With DFT (PBEsol), we obtain for a neutral Se vacancy in scandium monoselenide in P63/mmc (36-site supercell) a density of states within about 0.4 eV of the Fermi level of 0.724 states/eV per atom. Calculations on a neutral Ba vacancy (14-fold site) in Ba4CaInAl5 in P-6m2 (44-site supercell) with PBEsol+D3(BJ) yield a density of states within about 0.4 eV of the Fermi level of 0.654 states/eV per atom.